DD-PBE0 on HSE06 geometries gives an Al–W defect pair (Al_Zr–W_Hf) in ordered Hf0.5Zr0.5O2 (#7) (polar orthorhombic phase, Hf and Zr in alternate (001) planes, charge 0, spin 1/2, about C1 symmetry, nucleus: Hf with 7 O at 2.06 to 2.30 Å, 3.44 Å from the atom with the most spin) (remark: hardly checked against measurements for such a metal; the isotropic part lacks core polarization) an isotropic ¹⁷⁷Hf hyperfine coupling a of 16.7 MHz and an axial ¹⁷⁷Hf hyperfine coupling b (A∥ = a + 2b) of 0.91 MHz.

PBEsol on r2SCAN+rVV10 geometries predicts that a shorted VN/PbTiO3/VN ferroelectric capacitor (tetragonal P4mm film, all layers (001)-oriented) (16 cation planes thick, ending in TiO2 below and PbO above, rock-salt VN strained to fit the film, abrupt single-domain model) (remark: not checked against measurements; the electrode is strained by up to 5.3%; sensitive to spin; carriers spilled into the film in r2SCAN+rVV10, so barriers and fields reflect a pinned band edge, not the interface; electrons in the film probably pin an interface's barrier; sensitive to the k-mesh) has a difference between the polarities in the two interfaces' mean electron barrier (polarized up minus down) of 0.17 eV.

DFT-HSE06 gives a N–N defect pair (N_O–N_O) in ferroelectric orthorhombic HfO2 (charge -1, spin 1/2, on the O site with 3 Hf at a mean 2.10 Å and the O site with 4 Hf at a mean 2.18 Å, about C1 symmetry, nucleus: Hf with 2 N at 2.10 to 2.15 Å and 5 O at 2.12 to 2.21 Å, 2.1 Å from the atom with the most spin) (remark: this charge is never the stable one; the electron may be partly the host's own; the isotropic part lacks core polarization) an isotropic ¹⁷⁷Hf hyperfine coupling a of -29.6 MHz and an axial ¹⁷⁷Hf hyperfine coupling b (A∥ = a + 2b) of -0.38 MHz.

RPBE//rev-vdW-DF2 gives the reaction Pt(CH3)2(CO)2* + O* → Pt(CH3)2(CO)* + CO2* on Pt(111) (remark: this method puts whole depositions too far uphill) a reaction energy (each species adsorbed separately) of -1.04 eV.

LAK ΔSCF on r2SCAN geometries predicts that a random atom in a-In–Ga–Zn–O with cation ratio In:Ga:Zn = 2:1:2 (defect-free) (remark: not checked against measurements; a learned potential made the glass) has a core-level O 1s binding-energy shift (relative to its element's mean in the defect-free film, mean over 56 sites) of -0.05 eV, a core-level O 1s binding-energy shift (relative to its element's mean in the defect-free film, lowest of 56 sites) of -0.76 eV, a core-level O 1s binding-energy shift (relative to its element's mean in the defect-free film, highest of 56 sites) of 0.82 eV, a scatter (1σ) of the core-level O 1s binding-energy shift (over 56 sites) of 0.39 eV and a core-level O 1s binding-energy shift (relative to its element's mean in the defect-free film, mean over the 5 sites where it's bonded to 2 Ga and 1 Zn) of 0.29 eV.

DFT-r2SCAN gives (Be, O)-codoped rock-salt Al0.75Sc0.25N with 2.08% of the cations replaced by Be and 2.08% of the anions by O (stress-free, one quasi-random Al35Sc12BeN47O cell) (remark: not checked against measurements) a lattice constant a of 4.175 Å.

DFT-r2SCAN predicts that In on Hf's site near the interface of amorphous HfO2 on amorphous InGa3Zn2O8 (2.2 Å into the amorphous HfO2 from interface 2, at a site bonded to 6 O, Fermi level at the VBM of amorphous InGa3Zn2O8, against tetragonal In and hcp Hf) (remark: one site in one model; not checked against measurements) has a formation energy (charge 0) of 7.43 eV and a formation energy (charge -1) of 7.61 eV.

DD-r2SCAN predicts that C on Al's site next to Y on Al's site in α-Al2O3 (R-3c) (in its lowest form at each charge) (remark: the supercell may bias an open shell's anisotropy; not checked against measurements) has a slope of the formation energy with tensile biaxial strain in the (001) plane (charge 0) of -234 meV/%, a slope of the formation energy with tensile strain under uniaxial stress along [100] (charge 0, minimum over orientations) of -123 meV/% and a slope of the formation energy with tensile strain under uniaxial stress along [100] (charge 0, maximum over orientations) of -37 meV/%.

B3LYP-D4/C-PCM gives the initial intermediate of the aqueous cleavage of the Sn-O bond in SnF3-OSn(OH)3, a cluster model for SnO2, by H2O2 with its O-O bond intact (3 further explicit waters, etchant at 1 mol/L, a path on which the metal first binds the new group; at this point: with the bond whole and a new group other than water on the metal) a Sn-O distance (bond to the leaving group) of 2.002 Å.

r2SCAN with a full core hole predicts that an O atom (neighbours Zn at 2.05 Å (which has 5 O), In at 2.14 Å (5 O), In at 2.17 Å (6 O), In at 2.17 Å (5 O); 3.39 Å from the defect) at an O vacancy (charge +2; the missing O was bonded to 3 In and 1 Zn; nearest metals Zn at 1.3 Å, In at 2.3 Å, In at 2.4 Å, In at 2.9 Å and Zn at 3.2 Å) in amorphous In-Zn oxide (In:Zn = 5:1) (1 eV broadening, energy scale calibrated to ZnO's measured peak) (remark: not checked against measurements; a learned potential made the glass; includes a lasting rearrangement of the glass) has a peak cross-section of the O K-edge absorption (1st of 3 peaks) of 0.79 Mb, a peak cross-section of the O K-edge absorption (2nd of 3 peaks) of 0.97 Mb and a peak cross-section of the O K-edge absorption (3rd of 3 peaks) of 0.61 Mb.

HSE06 on r2SCAN geometries gives interstitial Cl at the Lomer edge dislocation in Ge (Fd-3m) (Burgers vector 1/2⟨110⟩, line along ⟨110⟩, glide plane (001), core structure: 5/7 ring, one defect per 16.1 Å of line) (remark: the same calculation in r2SCAN missed its lab check in Si; an electronic state is unsure; the crystal between the cell's cores is strongly sheared) a binding energy to the dislocation (positive if they attract, Fermi level 0.05 eV above the valence band) of 2.31 eV and a binding energy to the dislocation (positive if they attract, Fermi level 0.14 eV above the valence band) of 2.31 eV.

ωB97X-D3(BJ) predicts that gaseous Ir(CH3N(CH3)NH)Cl2 has a dipole moment of 8.09 D.

DFT-r2SCAN predicts that in-plane Sn diffusion along the coincidence interface between Rh(111) and Si-terminated 3C-SiC(111) (matched at 4:3 surface cells, rotated by 30°, SiC strained by 0.7% and 0.7%) (remark: this method missed its lab check; an idealized interface) has an activation energy including any defect formation (along [-101]) of 2.94 eV, an activation energy including any defect formation (along [1-21]) of 2.94 eV, an activation energy in the easiest direction minus the bulk's of -0.48 eV and an activation energy in the easiest direction minus the bulk's, plus the segregation energy of -0.60 eV.

binary-encounter-Bethe (BEB) theory on G0W0 levels//ωB97X-D3(BJ) predicts that gaseous Al(O2CH) (name: (formato)aluminium) (remark: not checked against measurements) has an electron-impact ionization rate coefficient (Maxwellian electrons, kT = 2 eV) of 4.3e-16 m³/s, an electron-impact ionization rate coefficient (Maxwellian electrons, kT = 3 eV) of 2.6e-15 m³/s, an electron-impact ionization rate coefficient (Maxwellian electrons, kT = 5 eV) of 1.4e-14 m³/s and an electron-impact ionization rate coefficient (Maxwellian electrons, kT = 10 eV) of 6.2e-14 m³/s.

RPBE//r2SCAN+rVV10 predicts that the removal of one surface atom as ZrF4(g) on hydroxylated m-ZrO2(001) (7.5 bridging OH/nm²) after adsorption of 5.6 HF/nm² (1.07 nm² cell) (remark: not checked against measurements; a lower structure may exist; a rebuilt layer, which a real surface needn't reach; an upper bound) has a removal energy (at the easiest site found, with any ligands taken from the surface) of 2.79 eV.

PBEsol on r2SCAN+rVV10 geometries predicts that a ferroelectric Pca2_1 Hf0.5Zr0.5O2(001) film sandwiched between O-terminated RuO2(100) electrodes under short-circuit conditions (8 cation planes thick, ordered alloy, rutile RuO2 strained to fit the film, abrupt single-domain model, polarization counted from cubic fluorite, with 1/2 O added for each outermost cation at its top interface) (remark: not checked against measurements; sensitive to spin) has a difference between the polarities in the two interfaces' mean electron barrier (polarized up minus down) of 0.63 eV.

HSE06 on r2SCAN geometries gives an O atom (bonded to 1 In, 1 Ga and 2 Zn; 3.07 Å from the defect) at interstitial H (charge -1; as H on metal; nearest metals In at 1.7 Å, Ga at 2.6 Å, In at 2.7 Å, Ga at 2.8 Å and Zn at 2.8 Å) in amorphous In-Ga-Zn oxide (In:Ga:Zn = 1:4:1) (remark: such values missed their lab check; a learned potential made the glass; usually not the lowest form at this charge) a quadrupole coupling C_Q of ¹⁷O of 3.53 MHz.

ωB97M-V//ωB97X-D3(BJ) predicts that the vapor-phase conversion of Ga(C2H5)3 and GeH4 into GaH(C2H5)2 and GeH3CH2CH3 by exchange of ligands (remark: not checked against measurements) has an activation enthalpy at 298 K (from separated reactants, singlet path) of 124.8 kJ/mol.

r2SCAN-D4//ωB97X-D3(BJ) predicts that the product complex of the gas-phase ligand exchange Pt(acac)2 + SiH2Cl2 → PtH(acac) + SiHCl2OC(CH3)(CHC(CH3)(O)) (singlet; acac: acetylacetonate) (remark: not checked against measurements) has an enthalpy at 298 K relative to the separated reactants of -69.2 kJ/mol.

DFT-r2SCAN gives F on O's site next to Si on Hf's site in HfSiO4 (I41/amd) (charge 0, C1 symmetry, local vibrational mode: the only one, mainly a stretch of Si-F, in a phonon gap) a share of the mode's kinetic energy (on the defect's F) of 0.53, a share of the mode's kinetic energy (on a Si 1.62 Å from the defect's F) of 0.37 and an angle of the motion from the c axis (for the defect's F) of 57 degrees.

DD-r2SCAN gives a Pd substitutional on Ga (Pd_Ga) in GaP (in its lowest form at each charge) (remark: the spin is unsure; not checked against measurements) an isotropic principal value of the elastic dipole (positive if it expands the crystal) (charge 0) of -0.3 eV.

harmonic transition-state theory on optB88-vdW//rev-vdW-DF2 gives AlClI(a) → AlI(a) + Cl(a) on the Al-terminated (100) face of NiAl (remark: the same calculation in rev-vdW-DF2 missed its lab check on barriers) a log10 of the forward rate constant in s⁻¹ (200 °C) of 10.1, a log10 of the forward rate constant in s⁻¹ (300 °C) of 10.5, a log10 of the forward rate constant in s⁻¹ (400 °C) of 10.8 and a log10 of the backward rate constant in s⁻¹ (300 °C, per site at unit coverages) of 6.7.

DFT-r2SCAN gives a free-standing (0001) slab, 0.98 nm thick, of trigonal Ta2N (#164) (6 atomic layers, both faces Ta-terminated and cut 1.26 Å above the next N layer) (remark: not checked against measurements) an excess energy over the bulk crystal (0 K) of 0.528 eV/atom and an excess energy per nominal surface area (0 K) of 3.10 J/m².

DLPNO-CCSD(T)/CBS//B3LYP-D4 plus ωB97M-V/SMD solvation gives the SiF3-CH2OH cluster (modelling a low-k film, as deposited or after a plasma) undergoing Si-C bond cleavage by HF2⁻ in water (3 further explicit waters, etchant at 1 mol/L, associative path) (remark: this method missed its lab check; the change with temperature is unreliable) a log10 of the Eyring rate per bond in s⁻¹ (80 °C, 1 mol/L of etchant) of -4.0.

ωB97M-V//ωB97X-D3(BJ) predicts that the gas-phase dissociation SbMe2(tBu) → SbMe(tBu) + CH3 (remark: not checked against measurements) has a bond dissociation energy at 0 K of 2.53 eV.

r2SCAN+rVV10 predicts that Fe3 cluster on defective freestanding 1L-MoS2, with 1 of every 16 top-face S atoms missing (remark: this method missed its lab check; reactions weren't searched for, so a lower one may exist) has an energy of a form that breaks surface bonds, relative to the lowest intact form of -0.97 eV.

HISS predicts that substitutional germanium (Ge_Hf) near the interface in an amorphous HfO2-on-InGaZn4O7 stack, both layers amorphous (1.1 Å into the amorphous HfO2 from interface 1, at a site bonded to 5 O) (remark: one site in one model; shallow levels aren't counted; includes a wider rearrangement of the stack) has a stable charge with the Fermi level at the VBM of amorphous InGaZn4O7 of 2 e and a stable charge with the Fermi level at the CBM of amorphous InGaZn4O7 of 0.00 e.

DFT-HSE06 gives the Bi–vacancy pair (Bi_Si–v_Si) in Si (charge -1, spin 1, about C3v symmetry) a net spin on all the Bi atoms of 0.01 electrons and a net spin on all the Si atoms of 1.99 electrons.

HSE06 ΔSCF on r2SCAN+rVV10 geometries gives a surface O atom (bonded to Zn, and to W of the adsorbate; 0.2 Å above the adsorbate-free surface's top heavy atom) beside reacted WF6 (split into F5W (on O and Zn) and F (on Zn)) on wurtzite ZnO(10-10) face after fluorination to 11.9 F atoms per nm² (coverage 0.75 per nm²) (remark: its lab check passed, but had no case like this; the surface is metastable, as it has a lower form; other products may be lower; less sure, as electrons probably drifted into a level that the hole pulls down) a core-level O 1s binding energy (from the vacuum level of the adsorbate-free surface, calibrated to one measured line) of 538.94 eV and a core-level O 1s binding-energy shift (relative to the substrate's own line) of 1.69 eV.

DD-r2SCAN gives Ti on Si's site in Si2N2O (Cmc21) (net spin 0 μB at charge 0 and 1 μB at charge -1) (remark: such barriers missed their lab check, and real ones can be far lower) a classical capture barrier from the configuration-coordinate curves (electron capture at charge 0) of 1.16 eV and a Marcus capture barrier (electron capture at charge 0) of 1.01 eV.

r2SCAN on r2SCAN+rVV10 geometries predicts that the reaction Si-H + HCl → Si-Cl + H2 of one molecule with one Si-H bond in hydrogenated amorphous silicon, with 10% H (modelled as H12Si108) (at one 1.5 Å bond picked as typical, with the attacked Si bonded to H at 1.50, Si at 2.33, Si at 2.35 and Si at 2.48 Å, and the leaving H to 1 Si) (remark: not checked against measurements; a learned potential made the glass; some cells of the glass have a lower form) has an energy of the molecule beside the bond before it reacts (relative to the free gas and the empty glass) of 1.05 eV.

harmonic transition-state theory on rev-vdW-DF2 predicts that the reaction Mo((CH3)3CN)2(N(CH3)2)2* → Mo((CH3)3CN)(N(CH3)2)2* + (CH3)3CN* on Si-terminated tetragonal MoSi2(112) precovered with 4.8 CH3 per nm² (1.65 nm² cell) (remark: this method missed its lab check on clean surfaces' barriers; the surface itself rearranges; the layer rearranges into a higher form than its reference, and a lower one may exist; getting through the layer probably has a higher barrier; no saddle, and the path may rise further; may be too fast, as any rise to the separated fragments isn't counted) has a log10 of the forward rate constant in s⁻¹ (200 °C) of -31.8, a log10 of the forward rate constant in s⁻¹ (300 °C) of -25.3, a log10 of the forward rate constant in s⁻¹ (400 °C) of -20.7 and a log10 of the reaction probability per collision from the gas (300 °C, if the layer doesn't block it) of -39.5.